| crystal | space group | case | theory | remark | zero-phonon line energy E_ZPL for capture of a hole by the defect with charge -1 [eV] | Franck-Condon shift dFC for capture of a hole by a center of charge -1 [eV] | average phonon energy for hole capture in charge state -1 [meV] | lower bound to the Huang-Rhys S factor for hole capture at a centre in charge state -1 | classical barrier ΔEb for non-radiative hole capture in the -1 charge state [eV] | luminescence peak if a centre of charge -1 captures a hole radiatively [eV] |
|---|---|---|---|---|---|---|---|---|---|---|
| cubic ordered In₀.₂₅Al₀.₇₅P | P-43m, cubic | chromium-on-indium substitution, an ordered alloy | HSE06 | this method missed its lab check on levels | 1.24 | 0.22 | 39 | 5.5 | 1.21 | 1.02 |